Calculated properties

Crystal	Space group	Theory	Result
Bi8Se9	R-3m	r²SCAN+rVV10	calculated density 7.82 g/cm³; energy above the convex hull of competing phases 4 meV/atom; E_coh 3.01 eV atom⁻¹; DOS at the Fermi level 0.04 per eV per atom
La5 Te3	P6_3/mcm	r²SCAN+rVV10	calculated density 6.96 g/cm³; energy above the convex hull of competing phases 45 meV/atom; E_coh 4.90 eV atom⁻¹; DOS at the Fermi level 0.58 per eV per atom
Ge4 In1 N7 Sr1	P6_3mc	r²SCAN	calculated density 5.90 g/cm³; energy above the convex hull of competing phases -31 meV/atom; E_coh 4.43 eV atom⁻¹
Au3 N4 Nb8	R3m	r²SCAN	calculated density 10.56 g/cm³; energy above the convex hull of competing phases 118 meV/atom; E_coh 6.12 eV atom⁻¹; DOS at the Fermi level 0.42 per eV per atom
Au1 Zr1	P4mm	r²SCAN	calculated density 11.96 g/cm³; energy above the convex hull of competing phases 57 meV/atom; E_coh 5.10 eV atom⁻¹; DOS at the Fermi level 0.62 per eV per atom
K4Sn3GeO6	R3	r²SCAN+rVV10	calculated density 4.10 g/cm³; energy above the convex hull of competing phases 31 meV/atom; E_coh 4.15 eV atom⁻¹
Al2 O9 V4	P321	r²SCAN	calculated density 4.70 g/cm³; energy above the convex hull of competing phases 18 meV/atom; E_coh 6.27 eV atom⁻¹
Al2 B6 Mg1 O18 Sr5	R-3	r²SCAN	calculated density 4.15 g/cm³; energy above the convex hull of competing phases 39 meV/atom; E_coh 6.34 eV atom⁻¹
O9 Sb2 Zn4	P-3c1	r²SCAN	calculated density 6.56 g/cm³; energy above the convex hull of competing phases 44 meV/atom; E_coh 4.02 eV atom⁻¹
Al6 Pd2 Pt1	P1	r²SCAN	calculated density 6.38 g/cm³; energy above the convex hull of competing phases 23 meV/atom; E_coh 4.69 eV atom⁻¹; DOS at the Fermi level 0.30 per eV per atom
Cs2 F6 Ga1 K1	R-3m	r²SCAN+rVV10	calculated density 4.34 g/cm³; E_coh 4.18 eV atom⁻¹
Cd7 Gd1 Sb1 Se8 Te7 Zn8	R3m	r²SCAN+rVV10	calculated density 5.65 g/cm³; energy above the convex hull of competing phases 77 meV/atom; E_coh 2.82 eV atom⁻¹